an O vacancy with 2 N in place of 2 O beside it near the interface of amorphous SiO2 on amorphous InGaZnO4, 1.6 Å into the amorphous SiO2 from interface 1
functional: HSE06
remark: one site in one model; shallow levels aren't counted; includes a wider rearrangement of the stack; a more oxidized form may be more stable
preferred charge state for a Fermi level at the valence band top of amorphous InGaZnO₄: 6 e
stable charge state with the Fermi level at the conduction band minimum of a-InGaZnO₄: 0.00 e

cubic Cu (#225), free-standing (110) nanofilm (thickness 1.14 nm), 9 atomic layers, with 5.5 F atoms/nm² adsorbed in an ordered layer on the top face
functional: r2SCAN
relaxed interlayer distance between layers 1 and 2 from the top: 1.265 Å
relaxed interlayer distance between layers 2 and 3 from the top: 1.228 Å
relaxed interlayer distance between layers 3 and 4 from the top: 1.295 Å

hydroxylated α-cristobalite SiO₂(101) (single silanols, 4.9 OH/nm²), C atom (in C4H9O2Sb; bonded to 3 H and C; one of 2 alike) of the adsorbed product of the step O-Sb(OEt)2* + H → O-Sb(OEt)(OCHMe)* + H2 (earlier: Sb(OEt)3 binds at O-H and loses OEt as EtOH), coverage 0.61 per nm²
functional: PBEsol ΔSCF on r2SCAN+rVV10 geometries
remark: not checked against measurements; the product may have lower forms; less sure, as electrons probably drifted into a level that the hole pulls down
core-level C 1s binding-energy shift (relative to C bonded to 3 H and C in gaseous Sb(OEt)3): -0.13 eV

Mo (Im-3m), C-S pair (interstitial C and S on Mo's site), 108-site supercell, 2.79 Å apart, sharing no host neighbours, C beside 5 Mo
functional: RPBE on rescaled r2SCAN geometries
remark: not checked against measurements; the interaction reaches far, so further shells and periodic images may matter; may not be converged with the k-mesh
Eb (positive if bound): 0.042 eV

first transition state in the aqueous cleavage of the Si-H bond of SiH3-H by OH⁻ with N(CH3)4⁺, 3 further explicit waters, etchant at 1 mol/L, its parts already together, associative path; at this point: Si-O forms
functional: ωB97M-V/SMD//B3LYP-D4
Wiberg bond index of the Si–H bond to the leaving group: 0.95
IAO-derived charge of the silicon center: 0.59 e
intrinsic atomic orbital (IAO) charge of the departing hydrogen: -0.16 e
Wiberg bond order of the Si–O bond being formed: 0.13

monoclinic Ga₂O₃, vacancy-Mg pair (V_Ga–Mg_Ga), on the Ga site with 4 O neighbours at a mean 1.84 Å and the Ga site with 6 O neighbours at a mean 2.00 Å, net spin 2 μB at charge -2 and 1 μB at charge -3, in a metastable form at charge -2
functional: HSE06
remark: the pair isn't bound at some charges; an unsure charge correction; its two charges lie on unlike sites
transition level ε(-2/-3) measured from the VBM: 1.88 eV
transition level ε(-2/-3) measured down from the CBM: 2.33 eV

LiF (100), ligand transfer F* + HBr → Br* + HF, which hands Br to a top Li atom (originally bonded to 5 F), 1.18 nm² cell
functional: r2SCAN+rVV10
remark: the saddle may be that of another motion
interatomic Br-Li distance in the activated complex (bond made by the reaction): 2.73 Å
interatomic H-F distance in the activated complex (bond made by the reaction): 1.00 Å
H-Br separation at the saddle point (bond broken in the reaction): 1.88 Å
F-Li separation at the saddle point (bond broken in the reaction): 3.42 Å
lower bound on the imaginary frequency of the transition state: 79 1/cm

bare monoclinic ZrO2(-111), etch step Br2(g) → Br (on 1 O) + Br (on 1 Zr) (Br2 breaking its Br-Br bond), 1.33 nm² cell
functional: rev-vdW-DF2//r2SCAN+rVV10
remark: not checked against measurements; a lower path may exist
energy barrier from the adsorbed reactants to the transition state: 0.39 eV
transition-state energy relative to the separated reactants: -0.43 eV
Ea,rev: 0.06 eV

reaction Cu(hfac)(vtms)* → Cu(CF3C(O)CC(CF3)O)(vtms)* + H* on Al-terminated θ-CuAl2(001) precovered with 13.7 H per nm², 1.83 nm² cell, hfac: hexafluoroacetylacetonate, vtms: vinyltrimethylsilane, SiC5H12
functional: RPBE//rev-vdW-DF2
remark: the surface itself rearranges; the layer rearranges into a higher form than its reference, and a lower one may exist; it may split as it lands; the barrier may be far too high, as the path may not begin at the reactant's lowest pose; may include a further rebuilding of the surface
activation energy from the adsorbed reactant: 3.48 eV

h-BN (#194), C at the B position, net spin 1 μB at charge 0 and 0 μB at charge -1
functional: r2SCAN
remark: such energies were too low in their lab check
vertical photoionization energy for electron emission from charge state -1: 0.87 eV
Eem for hole capture at q = -1 (vertical, if radiative): 3.92 eV

gaseous Hf(NH2)(NMe2)3, name: amidotris(dimethylamido)hafnium
functional: G0W0@ωB97X-D3(BJ)//ωB97X-D3(BJ)
remark: not checked against measurements
ionization energy of occupied level 7, counted from the highest, degenerate levels grouped: 12.6 eV
ionization energy of occupied level 8, counted from the highest, degenerate levels grouped: 12.9 eV
ionization energy of occupied level 9, counted from the highest, degenerate levels grouped: 13.6 eV
ionization energy of occupied level 10, counted from the highest, degenerate levels grouped: 14.8 eV
ionization energy of occupied level 11, counted from the highest, degenerate levels grouped: 15.2 eV
ionization energy of occupied level 12, counted from the highest, degenerate levels grouped: 15.4 eV

thermal ALD of ruthenium on Ru(101̄1) with bis(ethylcyclopentadienyl)ruthenium as the precursor and O₂ as the co-reactant, doses: 10 Pa for 2 s then 100 Pa for 10 s, with 5 s purges
functional: a mean-field microkinetic model on optB88-vdW//rev-vdW-DF2 (worse than guessing on published processes)
remark: this model missed its lab check; the model has no sink for the precursor's carbon, so any that stays limits growth; saturation is unsure, as dense layers rebuild the surface
lower limit of the ALD temperature window (scanned from 50 to 400 °C): 200 °C

hexagonal Os (#194), solute K atoms
functional: PBEsol on r2SCAN geometries
remark: the same calculation in r2SCAN missed its lab check on differences between solutes
equilibrium activation energy for diffusion by the vacancy mechanism, relative to its most stable site: 5.22 eV

chlorinated rutile TiO2(110), with 2.6 terminal Cl and 2.6 bridging Cl per nm², O atom (bonded to C, and to Ti of the surface) of intact adsorbed HCOOH, coverage 0.87 per nm²
functional: r2SCAN ΔSCF on r2SCAN+rVV10 geometries
remark: its lab check passed, but had no case like this
O 1s core ionization energy (relative to the vacuum level of the surface with no adsorbate, calibrated using one experimental peak): 538.78 eV
O 1s BE shift from the substrate signal: 2.20 eV
ΔBE_initial(O 1s) vs. substrate peak: 0.62 eV
O 1s final-state shift vs. the substrate line: 1.58 eV

tausonite (SrTiO₃), Y at the Ti position
functional: HSE06
remark: not checked against measurements
maximum stable charge state: 1 e

short-circuited TaC(111)/Pca2_1-HfO₂(001)/TaC(111) heterostructure with each electrode terminated by its C plane, 8 cation planes thick, rock-salt TaC strained to fit the film, single domain, polarization counted from cubic fluorite
functional: LDA on r2SCAN+rVV10 geometries
remark: the same calculation in r2SCAN+rVV10 missed its lab check; an electrode reconstructed; an interface reacted; includes any change in the interface's bonding
ΔφBn on switching P from pointing toward the electrode to pointing away from it: -0.83 eV